formula	symmetry	theory	formation energy [eV/atom]
MoAgGa2	P4/mmm	DFT-HSE06	0.1
tetragonal BiCsFr$_{2}$H$_{2}$F$_{4}$	I4/mmm, #139	DFT-HSE06	-1.7
tetragonal Zn$_{4}$SSe$_{2}$Te	I$\bar{4}$2m, #121	DFT-r2SCAN	-0.8
Zr3NiAgCuAl3	P-6	DFT-r2SCAN	-0.5
trigonal Cs$_{3}$Br$_{2}$I	P$\bar{3}$m1, #164	DFT-r2SCAN	-2.0
Cd5S4Se	I-4	PET-OMAD-S (machine-learned potential)	-0.6
tetragonal Al$_{4}$Zn$_{3}$La$_{2}$Mg	P$\bar{4}$m2, #115	DFT (LDA)	-0.4
TlCdInI3Br3	P1	MACE-MPA-0 (machine-learned potential)	-0.9
cubic Zn$_{3}$PbSe$_{4}$	P$\bar{4}$3m, #215	DFT-PBEsol	-0.5
tetragonal CdTi$_{2}$	I4/mmm, #139	SCAN	-0.1
orthorhombic Hg$_{4}$STe$_{3}$	Pmm2, #25	DFT-PBEsol	-0.1
monoclinic RuFe$_{5}$	C2/m, #12	DFT-PBEsol	0.1